DFT results

Task: estimate the rev-vdW-DF2 result for Br_ad on Mo(321).
Answer: shortest bond from adsorbate Br to surface Mo 2.60 Å

Task: estimate the HSE06 hybrid DFT result for a vacancy of Y in cubic Y2O3 [Ia-3] (charge +2, spin 3/2, on the Y site with 6 O at a mean 2.28 Å, about C2 symmetry, nucleus: Y with 6 O at 2.20 to 2.40 Å, 2.4 Å from the atom with the most spin, mean of 2 alike) (remark: the state is in doubt; the ground state is unsure; the isotropic part lacks core polarization).
Answer: isotropic ⁸⁹Y hyperfine coupling a 1.18 MHz and axial ⁸⁹Y hyperfine coupling b (A∥ = a + 2b) -0.21 MHz

Q: What does HSE06 hybrid DFT give for F_O in amorphous In-Ga-Zn-O (In:Ga:Zn = 3:1:2) (mean across sites, E<sub>F</sub> at CBM, reservoirs ½F<sub>2</sub> and ½O<sub>2</sub>) (remark: a learned potential made the glass; not checked against measurements; some sites trap no further electrons; some of its traps are shallow in r2SCAN, and may ionise in a larger cell)?
A: The formation energy (charge -1) is 0.65 eV.

Q: What does r²SCAN-D4//ωB97X-D3(BJ) give for the reaction SnH<sub>2</sub>Cl(g) + e⁻ → SnH<sub>2</sub>⁻(g) + Cl(g) (remark: not checked against measurements)?
A: The thermochemical threshold energy at 0 K is 1.70 eV.

Task: estimate the r²SCAN molecular dynamics result for the recoil ejection of S from the surface of monolayer of MoS2, with one top S in 16 missing (6.603 eV S recoil perpendicular to and away from the surface, outermost site, 3 S–Mo surface bonds, cell area 1.40 nm², 0 K, one run).
Answer: rise of the S (at 8.73 fs) 0.53 Å, rise of the S (at 19.5 fs) 1.05 Å, rise of the S (at 34.84 fs) 1.57 Å, rise of the S (at 54.41 fs) 2.01 Å and rise of the S (at 84.14 fs) 2.54 Å

Task: estimate the r2SCAN meta-GGA result for an O atom (bonded to 1 In, 1 Ga and 2 Zn; 3.56 Å from the defect) at interstitial H (charge +1; as a hydroxyl; nearest metals Ga at 2.4 Å, Zn at 2.8 Å, In at 2.8 Å, In at 3.4 Å and In at 3.5 Å) in amorphous In-Ga-Zn-O (In:Ga:Zn = 2:3:1) (remark: not checked against measurements; a learned potential made the glass; without the cell's charged background, about 0.2 eV higher per unit of positive charge; with the core hole its sign may differ).
Answer: initial-state O 1s binding-energy shift (relative to its element's mean in the defect-free film) 0.19 eV and initial-state O 1s binding-energy shift (relative to the same atom without the defect) 0.32 eV

Q: What does r²SCAN+rVV10 give for (Li, B)-codoped w-ZnO with Li on 8.33% and B on 8.33% of cation sites (zero external stress, random alloy modelled by one Zn<sub>40</sub>Li<sub>4</sub>B<sub>4</sub>O<sub>48</sub> SQS)?
A: The volume per cation site is 22.42 Å³, the c/a ratio is 1.595 and the mean internal parameter u is 0.3757.

Q: What does scalar-relativistic r²SCAN give for an isolated neutral Sn–Hg atom pair (lowest-energy state found, classical scattering from the repulsive branch, Sn incident on Hg at rest, as a function of laboratory energy) (remark: not checked against measurements)?
A: The nuclear stopping cross section (at 159 eV) is 435 eV Å², the nuclear stopping cross section (at 478 eV) is 865 eV Å², the nuclear stopping cross section (at 1592 eV) is 1660 eV Å² and the nuclear stopping cross section (at 4775 eV) is 2800 eV Å².

Task: estimate the r²SCAN-D4//ωB97X-D3(BJ) result for the gas-phase dissociation tBu-dad → (CH3)3CNCHCHN + tBu (parent molecule: 1,4-di-tert-butyl-1,4-diazabutadiene) (remark: not checked against measurements).
Answer: bond dissociation energy at 0 K 2.79 eV

Task: estimate the HSE06 hybrid DFT result for a vacancy of Hf in HfO2 [Pca21] (net spin 1 μB at charge -1 and 0 μB at charge -2) (remark: such values missed their lab check).
Answer: emission width at 0 K (electron capture at charge -1) 0.61 eV

Task: estimate the r²SCAN+rVV10 result for the reaction Si-Si + H2O → Si-OH + H-Si of one molecule with one Si-Si bond in hydrogenated amorphous silicon carbide (SiC:H) with 42% H (modelled as Si40C44H60) (at one 2.31 Å bond picked as typical, with the attacked Si bonded to 1 H, 2 C and 1 Si, and the leaving Si to 2 C and 2 Si at angles of 103°, 113° and 114° to the bond) (remark: the glass is a bond-switching model; other bonds change too).
Answer: zero-point correction to the transition-state energy (relative to the free gas and the empty glass) -0.05 eV

Q: What does transition-state theory on r²SCAN+rVV10 give for the reaction Mo(cht)(CO)3 → Mo(cht)(CO)2* + CO (Mo(cht)(CO)3 = tricarbonyl(cycloheptatriene)molybdenum) at a full inhibitor layer of acetic acid (bound by AcOH + OH* → C2H3O2* + H2O; 3.4 per nm²) on amorphous SiO2 with 4.1 OH per nm² (1.45 nm² cell, gas at 10 Pa) (remark: not checked against measurements; a spectator ligand has slipped on or left its metal; a structure isn't fully relaxed; from a constrained structure, not a true saddle; one patch of a glass that a learned potential made; the slab has a lower form; with estimated vibrations)?
A: The log10 of the prefactor of the reaction from the adsorbed state in s⁻¹ (250 °C) is 12.8 and the log10 of the rate constant of the reaction from the adsorbed state in s⁻¹ (250 °C) is -9.4.